Simulation summary

ZnBeTe₂ (space group I-42d) | r²SCANh | E_form: -0.6 eV per atom
Li₂VF₆ (space group R-3) | r²SCAN+rVV10 | E_form: -3.2 eV per atom